Calculated properties

DFT (PBEsol) run on Ga₅P₃Se₃ (space group Pmm2), temperature: 300, grain: 20 finished: lattice thermal conductivity along the most conductive direction at 300 K from the Boltzmann transport equation with PBEsol = 12.72 W/m·K, average lattice thermal conductivity of the isotopically pure crystal at 300 K (BTE, PBEsol) = 8.67 W/m·K, relative contribution of four-phonon processes to the scattering of heat-carrying modes at 300 K, from the Boltzmann transport equation with the PBEsol functional = 20.0 %, Λ50 (PBEsol phonon BTE, 300 K) = 54.3 nm, κL along a at 300 K (PBEsol, phonon BTE) = 12.72 W/m·K, κL along b at 300 K (BTE, PBEsol) = 5.58 W/m·K
r2SCAN meta-GGA run on Hf₈N₅ (space group P-4m2) finished: bulk modulus K = 213 GPa
HSE06 hybrid DFT run on Ca₂N₈Si₅ (space group Cc) finished: computed VBM–CBM gap = 4.69 eV [lab value: optical gap = 4.44 eV (monoclinic)]
a fit to the RPA's screening (on r2SCAN's bands) run on ordered MgSe₀.₇₅S₀.₂₅ (space group R3m) finished: range-separation parameter of the model dielectric function = 1.15 Å⁻¹
HSE06+D3 run on AsS₆Sb₃ (space group Pmc2₁) finished: computed VBM–CBM gap = 1.36 eV
r2SCAN meta-GGA run on OZnZr₃ (space group Cmcm) finished: net magnetization = 0.00 μB per atom
r2SCAN meta-GGA run on BaHgS₂ (space group Pmc2₁), temperature: 100 finished: lattice thermal conductivity κL in the c direction at 100 K from the phonon BTE with the r2SCAN functional = 2.91 W/m·K
r2SCAN meta-GGA run on K2SnSe3 (space group P-1) finished: net magnetization = 0.00 μB per atom
r2SCAN meta-GGA run on delafossite CoPdO2 (space group R-3m) finished: ΔHf = -1.07 eV atom⁻¹
HSE06, on the structure from r2SCAN+rVV10, of the electrons alone, at long wavelengths run on Pb15TiO17 (space group Pmm2) finished: birefringence at the HSE06 level = 0.112, refractive index n (HSE06) = 2.408
r2SCAN meta-GGA run on Ti₇W₈ (space group P4₂/mnm) finished: net magnetization = 0.00 μB per atom
r2SCAN, with independent particles run on GaHo (space group Cmcm), gap: HSE06, wavelength: 210, period: 100, width: 30, height: 150 finished: Re(ñ) of the film at 210 nm = 1.73, extinction coefficient κ of the film at a wavelength of 210 nm = 2.45